{"formula": "HfTiSSe3", "sg": "P3m1", "case": "neutral Ti interstitial, 24-atom cell, from the pure elements", "xc": "r²SCAN", "remark": "doubtful: it includes the strain energy of another functional's geometry", "E_form [eV]": -1.58}
{"formula": "Ta2NbN3", "sg": "Amm2, no. 38", "xc": "MACE-MPA-0 (machine-learned potential)", "bulk modulus B_0 [GPa]": 411}
{"formula": "Mn2CdSi (110) surface", "sg": "P4/mmm, no. 123", "case": "7.7 Å film", "xc": "rVV10", "remark": "doubtful: it includes the strain energy of another functional's geometry", "surface energy σ [J/m2]": 1.33}
{"formula": "W2GeSi3", "sg": "Amm2", "xc": "GGA-PBE", "atomic volume [Å³/atom]": 14.1}
{"formula": "ordered Ga0.5Al0.5N (110) surface", "sg": "P4/mmm, no. 123", "case": "14.5 Å film", "xc": "DFT-LDA", "electron affinity χ [eV]": 4.09}
{"formula": "TiSi3C4 (11-20) surface", "sg": "P3m1, no. 156", "case": "7.8 Å film", "xc": "HSE", "computed energy band gap [eV]": 1.58}
{"formula": "Cd3Zn2S3Se2", "sg": "R3m, no. 160", "xc": "Stillinger-Weber (force field)", "atomic volume [Å³/atom]": 24.0}
{"formula": "CaInAl2As (11-20) surface", "sg": "P3m1, no. 156", "case": "6.6 Å film", "xc": "GGA-PBE", "mean nearest-neighbour (NN) spacing [Å]": 2.734, "extent of the slab's atomic coordinates along the surface normal [Å]": 5.414, "minimum interatomic distance [Å]": 2.571}
{"formula": "γ-CuTi-type TiAg (100) surface", "case": "4.3 Å film", "xc": "PET-OMAD-S (machine-learned potential)", "surface energy σ [J/m2]": 1.86}
{"formula": "ordered W0.5Mo0.5O3", "sg": "P4cc, no. 103", "case": "P-on-O substitution (PO) (next to 1 W), 1 in 24", "xc": "B3LYP", "remark": "doubtful: the moment doesn't fit the electron count, so bands are partly filled on this k-mesh", "computed widest gap in the density of states around E_F [eV]": 0.664, "computed HOMO-LUMO energy gap ΔE_HL [eV]": 0.000, "net spin magnetisation per cell [μB]": 2, "largest single-site spin moment (m_max) [μB]": 0.704}
{"formula": "PtNiGe2 (010) surface", "sg": "Pmn21, no. 31", "case": "11.2 Å film", "xc": "GGA-PBE", "WF [eV]": 4.65}
{"formula": "InAl2As3", "sg": "P3m1, no. 156", "xc": "r²SCAN", "cell length a [Å]": 4.112, "c [Å]": 10.10, "volumetric mass density [g/cm3]": 4.421, "mean nearest-neighbour (NN) spacing [Å]": 2.481, "minimum interatomic distance [Å]": 2.441}
{"formula": "Li3LaBi2 (10-10) surface", "sg": "P-3m1, no. 164", "case": "16.2 Å film", "xc": "PBE+D3", "WF [eV]": 3.69}
{"formula": "IrO2", "sg": "P42/mnm, no. 136", "xc": "GGA-PBE", "D(E) averaged from about 0.2 eV below to about 0.2 eV above E_F [states/eV per atom]": 0.476}
{"formula": "ordered ZnS0.8Te0.2 (100) surface", "sg": "I-4m2, no. 119", "case": "7.8 Å film", "xc": "r2SCAN+D3(BJ)", "remark": "doubtful: the cells may differ in a second way, such as a distortion that only some of them made, so their differences needn't come from the stated change", "electron affinity χ [eV]": 3.33}
{"formula": "ordered WS0.5Se1.5", "sg": "P3m1, no. 156", "case": "neutral vacancy on the Se sublattice (VSe) (site 3 of 3), 24-atom cell", "xc": "PBE+D3(BJ)", "mean outward displacement of first-shell atoms from the defect site [Å]": -0.079, "largest displacement of a host atom [Å]": 0.099}
{"formula": "FeCoAs2 (010) surface", "sg": "Pmn21, no. 31", "case": "5.2 Å film", "xc": "GGA-PBEsol", "remark": "doubtful", "WF [eV]": 4.89}
{"formula": "SiSn", "sg": "F-43m", "xc": "GGA-PBEsol", "cell length a [Å]": 5.992}
{"formula": "Al13Os4", "sg": "P-1, no. 2", "case": "neutral vacancy on the Al sublattice (VAl) (site 2 of 7), 34-atom cell, Os-rich", "xc": "r²SCAN", "E_form [eV]": 0.59}
{"formula": "Y3AlN4", "sg": "R-3m, no. 166", "case": "O-on-N substitution (ON) (next to 6 Y), 1 in 16", "xc": "MACE-MPA-0+D3(BJ) (machine-learned potential)", "substitutional energy [eV]": -3.52}
{"formula": "TaWSi4", "sg": "Cmmm, no. 65", "xc": "r2SCAN+SOC", "D(E) averaged from about 0.4 eV below to about 0.4 eV above E_F [states/eV per atom]": 0.233}
{"formula": "ordered Ge0.25Si0.75O2", "sg": "C2, no. 5", "case": "neutral vacancy on the Si sublattice (VSi) (site 2 of 2), 24-atom cell", "xc": "GGA-PBEsol", "net spin magnetisation per cell [μB]": 4, "largest single-site spin moment (m_max) [μB]": 0.562}
{"formula": "Ru2Al3", "sg": "I4/mmm", "case": "(001) surface, 7.1 Å film", "xc": "GGA-PBE", "remark": "doubtful: the k-mesh, or the interpolation on it, may be too coarse", "WF [eV]": 3.42}
{"formula": "BaZrAl4Ge4", "sg": "P2/m, no. 10", "xc": "SevenNet-l3i5 (machine-learned potential)", "remark": "doubtful: it relaxed to a cell whose proportions differ from the given one's by over 8%", "formation energy per atom [eV per atom]": -0.27}
{"formula": "L21 LuCu2In (110) surface", "case": "6.8 Å film", "xc": "PET-OMat-S (machine-learned potential)", "surface energy σ [J/m2]": 1.16}
{"formula": "TiGeSi (110) surface", "sg": "Fdd2, no. 43", "case": "10.6 Å film", "xc": "GGA-PBEsol", "surface energy σ [J/m2]": 1.83}
{"formula": "Mg6LuSc", "sg": "P-6m2, no. 187", "case": "neutral vacancy on the Mg sublattice (VMg) (site 2 of 2), 24-atom cell, from the pure elements", "xc": "SevenNet-l3i5 (machine-learned potential)", "E_form [eV]": 1.11}
{"formula": "LiSiNO (100) surface", "sg": "Pca21, no. 29", "case": "7.9 Å film", "xc": "CHGNet 0.3.0 (machine-learned potential)", "surface energy σ [J/m2]": 1.21}
{"formula": "BN", "sg": "P-6m2", "case": "neutral Li interstitial, 48-atom cell", "xc": "mBJ", "remark": "doubtful", "net spin magnetisation per cell [μB]": 1, "largest single-site spin moment (m_max) [μB]": 0.345}
{"formula": "PbSbO2Br", "sg": "I4mm", "case": "(100) surface, 3.9 Å film", "xc": "RPBE", "ionization potential (IP) [eV]": 5.53}
{"formula": "nisbite (NiSb2)", "case": "(010) surface, 6.4 Å film", "xc": "GGA-PBE", "D(E) averaged from about 0.2 eV below to about 0.2 eV above E_F [states/eV per atom]": 0.898}
{"formula": "rock salt LaSb", "case": "neutral vacancy on the Sb sublattice (VSb), 32-atom cell", "xc": "r²SCAN", "D(E) averaged from about 0.4 eV below to about 0.4 eV above E_F [states/eV per atom]": 0.295}